Simulation summary

At the r²SCAN+rVV10 level, LaNi2Sb2 (P4/nmm, tetragonal) shows a magnetization M of 0.00 Bohr magnetons per atom.
According to r²SCAN+U, CaF8LiW (I-4, tetragonal) (remark: the magnetic order is undecided) has a maximum local magnetic moment of 0.50 μB, a saturation magnetisation μ_0M_s of 0.09 T and a ferromagnetic stabilization energy relative to the lowest competing magnetic order of 0.0 meV per magnetic atom.
According to r²SCAN+rVV10, chrisstanleyite Ag2Pd3Se4 has a compression modulus of 81 GPa.
At the PBE0 level, B4Mg3O9 (C2/c, monoclinic) shows a magnetization M of 0.00 Bohr magnetons per atom.